Calculated properties

| Compound | Space group | Case | Theory | Remark | Result |
|---|---|---|---|---|---|
| zinc-blende ZnS | F-43m, cubic | C_S center | r2SCAN with HSE06 band edges | a charge may not be stable; the host's gap may be too narrow | acceptor ionization energy (0/−) 1.04 eV; charge-state transition level (0/−) under the CBM 2.33 eV |
| bixbyite In2O3 | Ia-3 | Ca on In's site, on the In site with 6 O neighbours at a mean 2.18 Å, net spin 2 μB at charge +1 and 1 μB at charge 0 | DD-r2SCAN | the same atoms are lower as another defect; the host itself traps this carrier about as well | charge-state transition level (+/0) referenced to the VBM 0.86 eV; donor ionization energy (+/0) 2.66 eV |
| zircon-type HfSiO4 | - | N_O–Y_Hf, most stable geometry for each charge state | HSE | the pair may not be bound; not checked against measurements | acceptor ionization energy (0/−) 2.01 eV; pressure coefficient of the energy separation from the VBM up to the (0/-1) level 1 meV/GPa; d[EC − ε(0/-1)]/dP 23 meV/GPa |
| monoclinic Ga1 In1 O4 Zn1 | P2/m, monoclinic | Al_Ga–V_Zn, ordered-cation model, N↑ − N↓ equivalent to 1 μB at q = +1 and 0 μB at q = 0 | r²SCAN | one charge is never the lowest (negative U); the spin is unsure; this method missed its lab check | charge-state transition level (+/0) referenced to the VBM 0.33 eV; donor ionization energy (+/0) 1.47 eV |
| amorphous Y2Si2O7 with one added La atom | - | averaged over the lowest-energy site in each cell | r²SCAN | not checked against measurements; a learned potential made the glass | charge-state transition level (3+/+) referenced to the VBM 3.29 eV |
| rhombohedral O6 Pb2 Ti1 Zr1 | R3m, rhombohedral | Co_Zr center | r2SCAN with HSE06 band edges | less sure for a partly filled d or f shell; the host's gap is unsure; this method missed its lab check | charge-state transition level (+/0) referenced to the VBM 0.54 eV; donor ionization energy (+/0) 3.34 eV; acceptor ionization energy (0/−) 0.95 eV; charge-state transition level (0/−) under the CBM 2.93 eV; charge-state transition level (−/2−) referenced to the VBM 1.74 eV; charge-state transition level (−/2−) under the CBM 2.14 eV |
| zinc-blende AlAs | - | V_Al–H_i, most stable geometry for each charge state | HSE | not checked against measurements | charge-state transition level (−/2−) referenced to the VBM 1.03 eV; pressure coefficient of the energy separation from the VBM up to the (-1/-2) level -11 meV/GPa; d[EC − ε(-1/-2)]/dP -9 meV/GPa |
| α-Al2O3 | R-3c | Ta on Al's site, net spin 0 μB at charge +2 and 1 μB at charge +1 | HSE | - | charge-state transition level (2+/+) referenced to the VBM 4.42 eV; charge-state transition level (2+/+) under the CBM 3.69 eV |